Calculated properties

r2SCAN+rVV10 gives a free-standing (-111) film of 6 cation layers cut from monoclinic (P21/c) Hf0.5Zr0.5O2 (Hf and Zr in alternate planes, bare, doped with 2 In for Hf and 1 O vacancy per 44 Å² cell, dopants in the middle layers) (remark: not checked against measurements) a doping energy per In atom, bixbyite In2O3 source and m-HfO2 sink of 1.047 eV per In and an absolute change in vacuum-level offset upon doping of 0.13 eV.